Calculated properties

Task: estimate the MEAM (force field) result for Cu₂Co₅ in R3̄m.
Answer: elastic constant C44 61.10 GPa, Poisson's ratio (Hill average) 0.334, longitudinal speed of sound in a polycrystal 5.737 km/s, transverse speed of sound in a polycrystal 2.867 km/s and elastic Debye temperature 426.2 K

Q: What does PET-MAD-S 1.6+D3(BJ) (machine-learned potential) give for SrBaLi₂Sb₂ in P3̄m1?
A: The elastic constant C44 is 28.77 GPa, the Poisson's ratio (Hill average) is 0.196, the longitudinal speed of sound in a polycrystal is 3.850 km/s, the transverse speed of sound in a polycrystal is 2.366 km/s and the elastic Debye temperature is 252.6 K.

Task: estimate the PET-OMat-S (machine-learned potential) result for ScMn2Al5 in I4/mmm.
Answer: elastic constant C44 87.00 GPa, Poisson's ratio (Hill average) 0.205, longitudinal speed of sound in a polycrystal 7.182 km/s, transverse speed of sound in a polycrystal 4.373 km/s and elastic Debye temperature 579.5 K

Task: estimate the PET-OMAD-S (machine-learned potential) result for In₂Ag₃La in P6₃/mmc.
Answer: elastic constant C44 10.21 GPa, Poisson's ratio (Hill average) 0.407, longitudinal speed of sound in a polycrystal 3.224 km/s, transverse speed of sound in a polycrystal 1.276 km/s and elastic Debye temperature 153.7 K

Q: What does PET-OMat-S (machine-learned potential) give for AlCuLaSi₂ in I4̄m2?
A: The elastic constant C44 is 32.92 GPa, the Poisson's ratio (Hill average) is 0.332, the longitudinal speed of sound in a polycrystal is 5.210 km/s, the transverse speed of sound in a polycrystal is 2.611 km/s and the elastic Debye temperature is 331.5 K.

Task: estimate the GGA-PBEsol result for CsZn2BO3Cl2 in R32.
Answer: elastic constant C44 7.11 GPa, Poisson's ratio (Hill average) 0.331, longitudinal speed of sound in a polycrystal 4.082 km/s, transverse speed of sound in a polycrystal 2.052 km/s, elastic Debye temperature 242.5 K and hole mass (harmonic mean over directions) 1.989 m_e

Q: What does MACE-MPA-0 (machine-learned potential) give for GaNiRuV in I4̄m2?
A: The elastic constant C44 is 84.29 GPa and the Poisson's ratio (Hill average) is 0.361.

Q: What does PET-OMat-S (machine-learned potential) give for AgNi₂Co₃ in P6̄m2?
A: The elastic constant C44 is 47.71 GPa, the Poisson's ratio (Hill average) is 0.325, the longitudinal speed of sound in a polycrystal is 5.255 km/s, the transverse speed of sound in a polycrystal is 2.677 km/s and the elastic Debye temperature is 389.6 K.

Q: What does PET-OMat-S (machine-learned potential) give for Mn2ZnO6 in P-31m?
A: The elastic constant C44 is 54.52 GPa, the Poisson's ratio (Hill average) is 0.299, the longitudinal speed of sound in a polycrystal is 6.647 km/s, the transverse speed of sound in a polycrystal is 3.556 km/s and the elastic Debye temperature is 544.3 K.

Task: estimate the GGA-PBEsol result for Co₂CdF₆ in P3̄1m.
Answer: elastic constant C44 38.96 GPa, largest spin moment on one atom 2.619 μB, Poisson's ratio (Hill average) 0.398, longitudinal speed of sound in a polycrystal 4.810 km/s, transverse speed of sound in a polycrystal 1.982 km/s and elastic Debye temperature 287.1 K

Task: estimate the PET-OMat-S (machine-learned potential) result for V₃Zr₂Hf₃N₈ in R3m.
Answer: elastic constant C44 158.7 GPa and Poisson's ratio (Hill average) 0.264

Q: What does PET-OMat-S (machine-learned potential) give for TlBaAs in P3m1?
A: The elastic constant C44 is 18.65 GPa, the Poisson's ratio (Hill average) is 0.284, the longitudinal speed of sound in a polycrystal is 2.639 km/s, the transverse speed of sound in a polycrystal is 1.450 km/s and the elastic Debye temperature is 147.2 K.

Q: What does HSE06 give for CuBa₂Si₂O₇ in P4̄2₁m?
A: The elastic constant C44 is 37.62 GPa, the largest spin moment on one atom is 0.783 μB, the Poisson's ratio (Hill average) is 0.294, the longitudinal speed of sound in a polycrystal is 5.721 km/s, the transverse speed of sound in a polycrystal is 3.091 km/s and the elastic Debye temperature is 413.7 K.

Task: estimate the SevenNet-l3i5 (machine-learned potential) result for Fe₃Ti₂Zr in P4/mmm.
Answer: elastic constant C44 32.57 GPa, Poisson's ratio (Hill average) 0.371, longitudinal speed of sound in a polycrystal 5.639 km/s, transverse speed of sound in a polycrystal 2.554 km/s and elastic Debye temperature 356.5 K

Task: estimate the PET-OMAD-S (machine-learned potential) result for MgCdZnS3 in P63mc.
Answer: elastic constant C44 16.83 GPa, Poisson's ratio (Hill average) 0.352, longitudinal speed of sound in a polycrystal 4.892 km/s, transverse speed of sound in a polycrystal 2.337 km/s and elastic Debye temperature 278.8 K

Q: What does PET-OMat-S (machine-learned potential) give for Zn₄RuSc₂ in P4/nmm?
A: The elastic constant C44 is 45.78 GPa, the Poisson's ratio (Hill average) is 0.278, the longitudinal speed of sound in a polycrystal is 5.045 km/s, the transverse speed of sound in a polycrystal is 2.798 km/s and the elastic Debye temperature is 364.2 K.